Calculated properties

HSE06 on r²SCAN geometries predicts that a Ga atom (bonded to 5 O; 3.96 Å from the defect) at an O vacancy holding one H (charge +1; as H on metal; the missing O was bonded to 2 In, 1 Ga and 1 Zn; nearest metals Ga at 1.7 Å, In at 2.4 Å, Zn at 2.6 Å, In at 2.8 Å and Zn at 3.2 Å) in InGaZnO4 in the amorphous phase (remark: such values missed their lab check; a learned potential made the glass) has a ⁷¹Ga quadrupole coupling C_Q (eQV_zz/h) of -7.0 MHz.

LAK on r²SCAN geometries gives a Ga atom (bonded to 4 O; 3.51 Å from the defect) at interstitial H (charge +1; as a hydroxyl; nearest metals Ga at 2.4 Å, Ga at 2.5 Å, Ga at 2.8 Å, Ga at 3.3 Å and Ga at 3.3 Å) in Ga2O3 in the amorphous phase (remark: such values missed their lab check; a learned potential made the glass; includes a lasting rearrangement of the glass) a ⁷¹Ga quadrupole coupling C_Q (eQV_zz/h) of -18.6 MHz.

HSE06 on r²SCAN geometries predicts that a Ga atom (bonded to 5 O; 3.67 Å from the defect) at an O vacancy holding two H (charge 0; as two H on metals; the missing O was bonded to 1 In, 1 Ga and 2 Zn; nearest metals Ga at 1.8 Å, Zn at 1.8 Å, Zn at 2.5 Å, In at 2.9 Å and Zn at 3.5 Å) in amorphous oxide with a metal composition of In:Ga:Zn = 1:3:6 (remark: such values missed their lab check; a learned potential made the glass; includes a lasting rearrangement of the glass) has a ⁷¹Ga quadrupole coupling C_Q (eQV_zz/h) of -21.3 MHz.

LAK on r²SCAN geometries gives a Ga atom (bonded to 4 O; 3.91 Å from the defect) at interstitial H (charge -1; as a hydroxyl; nearest metals Zn at 2.5 Å, In at 2.7 Å, Ga at 2.8 Å, In at 2.8 Å and In at 3.0 Å) in amorphous oxide with a metal composition of In:Ga:Zn = 1:3:2 (remark: such values missed their lab check; a learned potential made the glass; metals trap two of the electrons, and in HSE06 such forms are almost never as stable as charge +1; includes a lasting rearrangement of the glass) a ⁷¹Ga quadrupole coupling C_Q (eQV_zz/h) of 26.3 MHz.

r²SCAN with semicore states predicts that a Ga atom (bonded to 4 O at 1.80 to 1.84 Å) in amorphous oxide with a metal composition of In:Ga:Zn = 2:2:1 (defect-free, melt-quenched sample 4) (remark: such values missed their lab check; a learned potential made the glass) has a ⁷¹Ga quadrupole coupling C_Q (eQV_zz/h) of 14.5 MHz.

r²SCAN gives a Ga atom (bonded to 5 O; 3.56 Å from the defect) at an O vacancy holding one H (charge -1; as H on metal; the missing O was bonded to 2 Ga and 1 Zn; nearest metals Ga at 1.2 Å, Ga at 1.8 Å, Zn at 2.5 Å, Ga at 3.3 Å and Ga at 3.3 Å) in gallium zinc oxide (amorphous, 5 Ga per 1 Zn) (remark: such values missed their lab check; a learned potential made the glass; metals trap two of the electrons, and in HSE06 such forms are almost never as stable as charge +1; the sign means little, as η is near 1) a ⁷¹Ga quadrupole coupling C_Q (eQV_zz/h) of -14.8 MHz and an EFG asymmetry parameter η of 0.94.

r²SCAN predicts that a Ga atom (bonded to 4 O; 3.69 Å from the defect) at an O vacancy (charge +2; the missing O was bonded to 1 In and 2 Ga; nearest metals In at 2.2 Å, Ga at 2.2 Å, Ga at 2.3 Å, In at 3.4 Å and Zn at 3.4 Å) in amorphous oxide with a metal composition of In:Ga:Zn = 2:3:1 (remark: such values missed their lab check; a learned potential made the glass) has a ⁷¹Ga quadrupole coupling C_Q (eQV_zz/h) of -26.7 MHz and an EFG asymmetry parameter η of 0.51.

HSE06 on r²SCAN geometries gives a Ga atom (bonded to 4 O; 2.44 Å from the defect) at interstitial H (charge -1; as a hydroxyl; nearest metals Ga at 2.4 Å, In at 2.4 Å, Ga at 2.4 Å, In at 2.7 Å and Ga at 2.7 Å) in amorphous In-Ga oxide (In:Ga = 2:1) (remark: such values missed their lab check; a learned potential made the glass; the structure isn't a minimum in HSE06; metals trap two of the electrons, and in HSE06 such forms are almost never as stable as charge +1) a ⁷¹Ga quadrupole coupling C_Q (eQV_zz/h) of 30.4 MHz.